zinc-blende SiGe (space group F-43m), vacancy of Ge, an ordered alloy, charge -2, spin 1, about D2d symmetry, nucleus: Ge with 4 Si at 2.40 to 2.41 Å, 6.26 Å from the atom with the most spin, mean of 8 alike; HSE06 (remark: a lower, rearranged state exists; the state is in doubt; the isotropic part lacks core polarization); smallest-magnitude principal value of the ⁷³Ge hyperfine tensor: -0.68 MHz; ⁷³Ge A-tensor principal component (second largest in magnitude): -0.70 MHz; principal ⁷³Ge HFCC of greatest magnitude: -1.22 MHz